Calculated properties

Calculations on a Si vacancy near the interface of HfO2/SiO2 on (001)-oriented Si (SiO2/Si(001) interface 1 at the upper face of the Si, 7.2 Å deep in Si, site with Si coordination number 4) with DFT-r2SCAN (remark: one site in one model; a nearby site is lower; a lower state of another sort isn't counted; the same calculation in HSE06 missed its lab check) yield an effective correlation energy U for defect charge q = +1 of 0.39 eV. Calculations on a silicon vacancy close to the Si(001)/Si2N2O interface (depth 0.9 Å in Si (interface 1), 2 N + 2 Si coordination) with DFT-r2SCAN (remark: one site in one model; a nearby site is lower; a lower state of another sort isn't counted; includes a wider rearrangement of the stack; the carrier is trapped on other atoms nearby; its rebonding leaves an atom further out short of a bond; the same calculation in HSE06 missed its lab check) yield an effective correlation energy U for defect charge q = +1 of 0.34 eV, an effective correlation energy U for defect charge q = 0 of 0.47 eV and an effective correlation energy U for defect charge q = -1 of 0.25 eV. Calculations on V_O near the a-La2O3/a-SiO2 interface (site in the amorphous La2O3 film, 6.1 Å off interface 1, CN = 4 (La)) with DFT-r2SCAN (remark: one site in one model; a lower electronic state wasn't relaxed; a nearby site is lower; a lower state of another sort isn't counted; includes a wider rearrangement of the stack; not converged with the cell's size; a lower structure may be missing; the same calculation in HSE06 missed its lab check) yield an effective correlation energy U for defect charge q = +1 of 0.63 eV. With DFT-r2SCAN, we obtain for La_Al point defect close to the interface of amorphous Al2O3 on amorphous InGa3Zn2O8 (site in the amorphous InGa3Zn2O8 film, 0.4 Å off interface 1, CN = 5 (O)) (remark: one site in one model; includes a wider rearrangement of the stack; involves a charge at which the stack's own anions bond to each other; not converged with the cell's size) an effective correlation energy U for defect charge q = +1 of -1.47 eV. Calculations on interstitial O near the a-HfO2/a-Al2O3 interface (3.2 Å from interface 2 inside amorphous HfO2, coordinated by 1 Al + 1 Hf + 1 O in the +2 charge state and by 1 Al + 2 Hf in the -2 state) with DFT-r2SCAN (remark: one site in one model; the same calculation in HSE06 missed its lab check) yield an effective correlation energy U for defect charge q = 0 of 0.85 eV. Calculations on O interstitial near the Si(001) interface with SiO2 (interface 1, 0.4 Å deep in Si, 2 bonded Si neighbours when charged +2, 2 when charged -2) with TASK (remark: one site in one model; includes a wider rearrangement of the stack; its rebonding leaves an atom further out short of a bond; the defect moves or rebonds away from this site; its depth differs with its charge; the same calculation in HSE06 missed its lab check) yield an effective correlation energy U for defect charge q = 0 of 6.10 eV. With HISS, we obtain for oxygen vacancy (V_O) in the vicinity of the SiO2/GaN(1-100) interface (site in the amorphous SiO2 film, 4.5 Å off interface 1, CN = 2 (Si)) (remark: one site in one model; not converged with the cell's size; the same calculation in HSE06 missed its lab check) an effective correlation energy U for defect charge q = +1 of -0.94 eV. With DD-PBE0, we obtain for O interstitial in an amorphous Ga-Zn mixed oxide (Ga:Zn = 1:2 by moles of metal) (at a site where it rests at charge 0 as a peroxide ion, with O bonded to Zn at 1.97 Å, Ga at 2.21 Å, Zn at 2.24 Å, and O bonded to Zn at 1.93 Å, Zn at 2.00 Å) (remark: a learned potential made the glass; not checked against measurements, and a related check on crystals missed; a single hole may be bound too weakly; one site in one model; includes a lasting rearrangement of the glass; a lower form of another sort isn't counted) an effective correlation energy U of -1.53 eV. Calculations on As substituting for Ga near the pseudomorphic In0.5Ga0.5As/InP(001) interface (5.2 Å deep in In0.5Ga0.5As, measured from interface 1, 4-fold coordinated by As) with HISS (remark: one site in one model; the same calculation in HSE06 missed its lab check) yield an effective correlation energy U for defect charge q = +1 of 0.32 eV. Calculations on Hf on Si's site near the interface of monoclinic HfO2(001) on amorphous SiO2 (1.6 Å into the amorphous SiO2 from interface 2, at a site bonded to 4 O) with HISS (remark: one site in one model; includes a wider rearrangement of the stack; not converged with the cell's size; the same calculation in HSE06 missed its lab check) yield an effective correlation energy U for defect charge q = -1 of 0.27 eV. With TASK, we obtain for Ti on Si's site near the interface of SiO2 on the polar faces of 4H-SiC (1.3 Å into the 4H-SiC from interface 2, the C face, (000-1), of 4H-SiC against SiO2, at a site bonded to 4 C) (remark: one site in one model) an effective correlation energy U for defect charge q = 0 of 3.11 eV. With DFT-HSE06, we obtain for interstitial O near the a-Hf0.5Zr0.5O2/a-SiO2 interface (in a-Hf0.5Zr0.5O2 4.0 Å from interface 1, nearest neighbours 3 Hf + 1 O when q = +2, 1 Hf + 1 Si when q = -2) (remark: one site in one model; includes a wider rearrangement of the stack; the defect moves or rebonds away from this site; not converged with the cell's size; this method missed its lab check) an effective correlation energy U for defect charge q = +1 of -0.72 eV. With HISS, we obtain for interstitial O near the a-ZrO2/a-Al2O3 interface (in a-Al2O3 2.7 Å from interface 1, nearest neighbours 1 Al + 1 O when q = +2, 2 Al + 1 Zr when q = -2) (remark: one site in one model; the same calculation in HSE06 missed its lab check) an effective correlation energy U for defect charge q = +1 of -0.41 eV. With DFT-r2SCAN, we obtain for the C interstitial near the Al2O3/4H-SiC(0001) interface (Δz = 4.4 Å into 4H-SiC from interface 1 (Al2O3 on the (0001) Si face), bonded to 1 C + 2 Si when q = +2 and to 1 C + 3 Si when q = -2) (remark: one site in one model; the same calculation in HSE06 missed its lab check) an effective correlation energy U for defect charge q = +1 of 0.60 eV, an effective correlation energy U for defect charge q = 0 of 0.78 eV and an effective correlation energy U for defect charge q = -1 of 0.40 eV. Calculations on H interstitial near the Ge(001) interface with HfO2 (3.8 Å into the amorphous HfO2 from interface 1, the upper (001) face of Ge against HfO2, bonded to 1 O at charge +1, bonded to 3 Hf at charge -1) with TASK (remark: one site in one model; includes a wider rearrangement of the stack; its rebonding leaves an atom further out short of a bond; its depth differs with its charge; the same calculation in HSE06 missed its lab check) yield an effective correlation energy U for defect charge q = 0 of -1.97 eV. With HSE06 (relaxed in HSE06), we obtain for self-trapped holes (a peroxide at charge +2) in amorphous InGaZnO4 of low density (5.53 g/cm³) (on atoms near (within a few Å of) an O site of the highest valence state, which started with one Ga bond of 1.95 Å and Zn bonds of 1.97, 2.04 and 2.08 Å) (remark: a learned potential made the glass; not checked against measurements, and a related check on crystals missed; one site in one model; includes a lasting rearrangement of the glass; a lower form of another sort isn't counted) an effective correlation energy U of -1.65 eV.